DFT results

Task: estimate the r2SCAN with HSE06 band edges result for Mn$_\text{Ga}$ in wurtz-stannite AgCd$_2$GaS$_4$ (in the growth environment that most promotes this defect).
Answer: formation energy ΔE$_f$ with the Fermi level at the center of the bandgap 0.58 eV

Q: What does r2SCAN with HSE06 band edges give for Cl on O's site in wurtzite ZnO [P63mc] (in the growth that favours it most) (remark: further charges may be stable)?
A: The formation energy ΔE$_f$ with the Fermi level at the center of the bandgap is -0.50 eV.

Task: estimate the r2SCAN with HSE06 band edges result for As on Si's site in Ag4SiO4 [P42/n] (in equilibrium with the phases into which the crystal would decompose).
Answer: formation energy ΔE$_f$ with the Fermi level at the center of the bandgap 0.61 eV

Task: estimate the r2SCAN with HSE06 band edges result for interstitial Ti in TiSn3O8 [Immm] (in the growth that favours it most) (remark: further charges may be stable).
Answer: formation energy ΔE$_f$ with the Fermi level at the center of the bandgap 0.13 eV

Q: What does r2SCAN with HSE06 band edges give for a vanadium-on-Bi antisite in tetragonal scheelite BiVO$_4$ (in the growth environment that most promotes this defect)?
A: The formation energy ΔE$_f$ with the Fermi level at the center of the bandgap is 1.86 eV.

Q: What does r2SCAN with HSE06 band edges give for Ca on La's site in La2MgGeO6 [R-3] (in the growth that favours it most)?
A: The formation energy ΔE$_f$ with the Fermi level at the center of the bandgap is -0.43 eV.

Task: estimate the r2SCAN with HSE06 band edges result for Al$_\text{Sn}$ in langasite-type La$_3$Ga$_5$SnO$_{14}$ (in the growth environment that most promotes this defect) (remark: further charges may be stable; By its imaginary polar vibration the perfect crystal would distort at 0 K, and these numbers are for the undistorted form).
Answer: formation energy ΔE$_f$ with the Fermi level at the center of the bandgap 0.68 eV

Task: estimate the r2SCAN with HSE06 band edges result for Fe$_\text{Mg}$ in Bi$_6$MgO$_8$(SO$_4$)$_2$ [C2, #5] (in the growth environment that most promotes this defect).
Answer: formation energy ΔE$_f$ with the Fermi level at the center of the bandgap -0.29 eV